Ca4Au9Al13 (P-6m2, no. 187) | r²SCAN | plasma frequency 3.91 eV | rms Fermi velocity 5.80 ×10⁵ m/s | resistivity times mean free path 20.0 ×10⁻¹⁶ Ω m² | lowest plasma frequency 2.77 eV | highest plasma frequency 5.52 eV | resistivity times mean free path along best axis 10.3 ×10⁻¹⁶ Ω m²
Chevrel-phase BiMo6Se8 | r²SCAN | colour CIELAB (L*) 72 | colour CIELAB (a*) -3 | colour CIELAB (b*) -2 | colour CIELAB (C*) 4
Ba3U2O7 (C2, no. 5) | r²SCAN+U | volume 18.7 Å³/atom
BaCe2ZnP4 (Cmcm) | r²SCAN+rVV10 shifted to the HSE06 gap | refractive index at long wavelengths 3.78 | electronic permittivity 14.3 | refractive index at 589 nm 3.76 | birefringence at long wavelengths 0.089 | birefringence at 589 nm 0.665 | onset of direct absorption at 1 per μm 1.14 eV
Cs3ZnF6 (C2/m, no. 12) | r²SCAN | electrons per atom (filled shells, Cs 5p) 5.9 | band centre from the Fermi level (filled shells, Cs 5p) -5.69 eV | electrons per atom (filled shells, Zn 3d) 9.7 | band centre from the Fermi level (filled shells, Zn 3d) -4.50 eV | electrons per atom (filled shells, F 2p) 5.7 | band centre from the Fermi level (filled shells, F 2p) -1.83 eV
Y2SnI2 (P-3m1, no. 164) | r²SCAN+rVV10 | nearest neighbours (Y–Sn) 3.03 Å | nearest neighbours (Y–I) 3.17 Å
TaCuAu4 (P4/mmm, no. 123) | r²SCAN | electrons per atom (filled shells, Ta 5d) 4.1 | band centre from the Fermi level (filled shells, Ta 5d) -2.69 eV | electrons per atom (filled shells, Cu 3d) 9.8 | band centre from the Fermi level (filled shells, Cu 3d) -2.49 eV | electrons per atom (filled shells, Au 5d) 9.7 | band centre from the Fermi level (filled shells, Au 5d) -4.85 eV
Ca5Al2P6 (Pbam) | r²SCAN | energy above hull 12 meV/atom | cohesive energy 4.13 eV/atom | density 2.56 g/cm³
NiCo2IrSe8 (P2/m, no. 10) | r²SCAN | states at Fermi level with spin-orbit coupling 0.23 per eV per atom
La5As4Se (Immm) | r²SCAN+rVV10 | mean Bader charge (La) 1.65 e | mean Bader charge (As) -1.72 e | mean Bader charge (Se) -1.39 e
TaCu4Zn5 (P4/mmm, no. 123) | r²SCAN | mean Bader charge (Ta) 0.55 e | mean Bader charge (Cu) -0.18 e | mean Bader charge (Zn) 0.03 e
AuRh(SO4)2 (C2/m, no. 12) | r²SCAN | electron effective mass 1.40 m_e